Computed values

VMn6Ga3 (P21/m) was studied in r²SCAN, where its volume equals 14.4 Å³/atom.
FeO₁₂P₃Sr₂ (C2/c) was studied in r2SCAN+U, where its electron effective mass equals 25.00 m_e.
Within HSE06, Ni2MnRhO6 (R3) is found to have a sizes of the largest moments within atomic spheres (Mn) of 2.82 μB, a sizes of the largest moments within atomic spheres (Ni) of 1.65 μB and a sizes of the largest moments within atomic spheres (Rh) of 0.49 μB.
Within r²SCAN, intermetallic NiPd₆Cu (C2/m) is found to have a states at the Fermi level of 1.03 per eV per atom.